Formula & Symmetry & Case & Functional & Remark & Result \\
\hline
initially bare Si(100), with buckled dimers (p(2×2)), then modified (added Cl: 3.4 per nm²) & - & recoil ejection of Cl from the surface, kick along the outward normal to the Cl atom, which has 1 Cl-Si bond to the surface and is outermost, 1.18 nm² cell at 0 K & HSE06 on r²SCAN geometries & the same calculation in r2SCAN missed its lab check on differences between elements' cohesive energies & unrelaxed removal energy of neutral Cl (all atoms fixed) 4.09 eV \\
gaseous Sn(SH) & - & name: (sulfanyl)tin & ωB97M-V//ωB97X-D3(BJ) & - & ΔE_relax (cation, neutral geometry → cation geometry) -0.03 eV; anion energy change on optimisation from the neutral molecule's geometry -0.14 eV \\
the reaction Ir(hfac)* → Ir(CF3C(O)CC(CF3)O)* + H* on Ir(211) & - & hfac: hexafluoroacetylacetonate & harmonic transition-state theory on r²SCAN+rVV10//rev-vdW-DF2 & the same calculation in rev-vdW-DF2 missed its lab check on barriers & log10 of the forward rate coefficient in s⁻¹ at 200 °C 7.1; log10 of the forward rate coefficient in s⁻¹ at 300 °C 8.2; log10 of the forward rate coefficient in s⁻¹ at 400 °C 9.0; log10 of the reverse rate coefficient in s⁻¹ per surface site at 300 °C, for unit coverages of the reacting species 5.4 \\
gaseous SiPh(OMe) & - & name: methoxo(phenyl)silicon & ωB97M-V without VV10//ωB97X-D3(BJ) & - & magnitude of the dipole moment 0.72 D \\
clean Si(001)-(2×1) with one Sb substituted at the closest like top-layer site that is not bonded to the reaction site & - & reaction SiH3CH3(g) → SiH2CH3* + H* (dissociative adsorption) at the two atoms of one dimer (bare Si and bare Si), slab model with a 2.36 nm² lateral cell & RPBE//r²SCAN+rVV10 & r2SCAN+rVV10 missed its lab check on barriers & activation energy with respect to the adsorbed reactant 0.32 eV; relative energy of the transition state (zero = separated reactants) 0.30 eV; reverse barrier 1.98 eV \\
gaseous TiCpBr3 & - & name: tribromo(cyclopentadienyl)titanium & ωB97X-D3(BJ) & - & min. Ti-C distance (centre to ligand) 2.314 Å; longest centre–ligand distance r_max(Ti–C) 2.332 Å; center–ligand internuclear distance R(Ti–Br) 2.356 Å; θ_min(Br–Ti–Br) 103 degrees; widest angle at titanium between two Ti–Br bonds 104 degrees; minimum Br–Ti–Cp angle 115 degrees \\
gaseous GeH(OMe)2 & - & name: hydridodimethoxogermanium & ωB97M-V//ωB97X-D3(BJ) & - & ΔE_relax (cation, neutral geometry → cation geometry) -1.20 eV; anion energy change on optimisation from the neutral molecule's geometry -0.91 eV \\
dried a-SiO2 with strained, exposed Si atoms and 1.4 free OH groups per nm² & - & O atom (in C5H9O2; bonded to C; accepting an H bond from O) of reacted tBuCOOH (split into C5H9O2 (on Si) and H (on O)), θ = 0.69 nm⁻² & HSE06 ΔSCF on r²SCAN+rVV10 geometries & its lab check passed, but had no case like this; one small patch, and a learned potential made the glass; the surface is metastable, as it has a lower form; other products may be lower & binding energy Eb of the oxygen 1s level with respect to the vacuum level of the surface without adsorbates (calibrated to one measured line) 538.03 eV; XPS chemical shift of O 1s from the substrate component -0.13 eV \\
O vacancy with 2 N replacing 2 neighboring O near the a-SiO2/a-InGaZnO4 interface (model 2) & - & distance from interface 1 into the amorphous InGaZnO4: 2.3 Å & DFT-HSE06 & one site in one model; the defect moves or rebonds away from this site & net spin magnetic moment in charge state +1 1 μ_B; maximum Hirshfeld spin moment on a single atom (N), charge state +1 0.81 μ_B \\
gas-phase ion-pair formation e⁻ + nBu → C2H5⁻ + C2H4⁺ + e⁻ & - & parent molecule: butyl radical & ωB97M-V//ωB97X-D3(BJ) & not checked against measurements & Eth (thermochemical, 0 K) 11.42 eV \\
outward diffusion of F at the Al(111) surface & - & 2.0 F atoms/nm², from its most stable site 2.15 to 4.3 Å deep to that up to 2.15 Å deep & rev-vdW-DF2 & not checked against measurements & Ea (overall, without ZPE) 0.57 eV; zero-point energy (ZPE) contribution to the activation barrier 0 eV; attempt frequency ν0 (T = 300 °C) 3.1e+12 s⁻¹ \\
AlN in the flat-layer P6_3/mmc-type hexagonal structure (planarity imposed), with Ca on 8.33% and V on 4.17% of cation sites & - & fully relaxed, single Al42Ca4V2N48 SQS & HSE06 on r²SCAN+rVV10 geometries & not checked against measurements & highest occupied level relative to that of the wurtzite phase, aligned at the anions 0.53 eV; ΔEc relative to wurtzite (anion-aligned) -0.26 eV \\
CH3C(CH)NH adsorbed on the Si-terminated CoSi2(111) surface & - & - & RPBE//rev-vdW-DF2 & the same calculation in rev-vdW-DF2 missed its lab check & energy of formation from CH4(g), NH3(g) and H2(g) 3.30 eV \\
bare Mo(110) slab & - & tetrakis(dimethylamido)hafnium adsorbed on a full inhibitor layer of butanethiol (bound by BuSH → C4H9S* + ½ H2; 5.9 per nm²), 1.54 nm² supercell, gas pressure 10 Pa & transition-state theory on r²SCAN+rVV10 & not checked against measurements; with estimated vibrations & common logarithm of the fraction of sites occupied by the intact molecule at equilibrium at 250 °C, disregarding reactions -10.1 \\
amorphous In-Sn-Zn-O (In:Sn:Zn = 4:1:1) & - & - & TASK & a learned potential made the glass; not checked against measurements & mean conduction-band effective mass 0.244 m_0 \\
NiAs-type IrSn & P63/mmc & - & DFT-PBEsol & not checked against measurements & total Fermi surface area, summed over both spins 27.9 Å⁻²; average Fermi velocity 8.98 ×10⁵ m/s; Fermi-level DOS per atom 0.390 states/(eV atom) \\
Si0.5Ge0.5(100)-(2×1) with one H per dimer atom & - & etch step (*Ge)(*GeH)(*Si)SiH + HCl(g) → (*Ge)(*GeH)(*Si)SiCl + H2(g) (HCl replacing H), site with one Si atom initially bonded to one H (1.49 Å), one Si (2.36 Å) and two Ge (2.40, 2.45 Å), 1.22 nm² surface cell & r²SCAN+rVV10 & not checked against measurements; one random arrangement of the alloy & adsorption energy of the unreacted molecule (negative = exothermic) -0.17 eV; ΔEr from isolated reactants to desorbed products -0.86 eV; E(adsorbed products) − E(separated reactants) -0.89 eV; product desorption energy 0.03 eV \\
polar orthorhombic (Pca21) ZrO2 with La on 3.12% of the cation sites and F on 1.56% of the anion sites & - & at zero stress, single quasirandom Zr31LaO63F supercell without domain walls, tensor axes: 1 long axis, 3 along P (P = 0 in fluorite) & DFT-PBEsol & not checked against measurements & elastic constant C44 80 GPa; elastic constant C55 79 GPa; elastic constant C66 113 GPa \\
SiBrCl3 adsorbed on the Si-terminated TaSi2(10-12) surface & - & - & rev-vdW-DF2 & - & ΔZPE of adsorption 0.02 eV; net Bader charge of the adsorbate -0.04 e; ΔΦ upon adsorption (1 adsorbate per 1.53 nm²) -0.10 eV; highest harmonic wavenumber of the adsorbate 589 1/cm \\
amorphous In-Ga-Zn-O (In:Ga:Zn = 1:1:4) & - & Zn atom (bonded to 4 O; 3.69 Å from the defect) at interstitial H (charge -1; as a hydroxyl; nearest metals Zn at 2.4 Å, Zn at 2.4 Å, Ga at 3.1 Å, In at 3.4 Å and Ga at 3.4 Å) & HSE06 on r²SCAN geometries & such values missed their lab check; a learned potential made the glass; metals trap two of the electrons, and in HSE06 such forms are almost never as stable as charge +1 & ⁶⁷Zn NQCC (C_Q) -18.0 MHz \\
amorphous In-Ga-Zn-O (In:Ga:Zn = 3:1:2) & - & Zn atom (bonded to 4 O; 2.97 Å from the defect) at interstitial H (charge +1; as a hydroxyl; nearest metals Zn at 2.2 Å, Ga at 2.5 Å, In at 2.6 Å, In at 2.9 Å and In at 2.9 Å) & DFT-r2SCAN & such values missed their lab check; a learned potential made the glass & ⁶⁷Zn NQCC (C_Q) 10.2 MHz; asymmetry ηQ of the quadrupole coupling tensor 0.28 \\
gaseous OBr2 & - & name: oxygen dibromide & ωB97M-V without VV10//ωB97X-D3(BJ) & - & magnitude of the dipole moment 0.91 D \\
a-Al2O3 (7.2 OH/nm²) & - & bis(cyclopentadienyl)dimethylhafnium adsorbed, 1.11 nm² of surface per supercell & transition-state theory on optB88-vdW//r²SCAN+rVV10 & not checked against measurements; includes a surface proton's move; one patch of a glass that a learned potential made; the slab has a lower form & Arrhenius activation energy for molecular desorption (250 °C) 0.96 eV; log10(k_des/s⁻¹) for molecular desorption at 150 °C 8.3; log10(k_des/s⁻¹) for molecular desorption at 250 °C 10.5; log10(k_des/s⁻¹) for molecular desorption at 350 °C 12.0; log10(k_des/s⁻¹) for molecular desorption at 450 °C 13.0 \\
a-InGaZnO4 at a low density of 5.53 g/cm³ & - & 96 O atoms, no defects, quench #4 & DFT-r2SCAN & such values missed their lab check; a learned potential made the glass & mean absolute ¹⁷O quadrupolar coupling constant C_Q over all sites 4.01 MHz; ¹⁷O QCC C_Q (mean magnitude over the 60 oxygen atoms coordinated to 3 metal centers) 4.80 MHz; ¹⁷O QCC C_Q (mean magnitude over the 33 oxygen atoms coordinated to 4 metal centers) 2.63 MHz \\